| Crystal | System | Functional | Remark | Result |
|---|---|---|---|---|
| vacuum-separated ZrO$_{2}$ (010) slab containing 12 cation planes and constructed from the non-centrosymmetric orthorhombic structure (space group Pca2_1) | polar axis c, bare | r²SCAN+rVV10 | not checked against measurements | effective coordination number in cation layer 1 (counted from the surface, mean of both faces) 5.4; effective coordination number in cation layer 2 (counted from the surface, mean of both faces) 6.8; effective coordination number in cation layer 3 (counted from the surface, mean of both faces) 6.8; effective coordination number in cation layer 4 (counted from the surface, mean of both faces) 6.8; effective coordination number in cation layer 5 (counted from the surface, mean of both faces) 6.8; effective coordination number in cation layer 6 (counted from the surface, mean of both faces) 6.8 |
| free-standing (100) slab of monoclinic (P21/c) HfO$_{2}$ with 6 cation layers | with 1 NH3 taken up on each face per 27 Å² cell | r²SCAN+rVV10 | not checked against measurements | effective coordination number in cation layer 1 (counted from the surface, mean of both faces) 5.9; effective coordination number in cation layer 2 (counted from the surface, mean of both faces) 6.7; effective coordination number in cation layer 3 (counted from the surface, mean of both faces) 6.8 |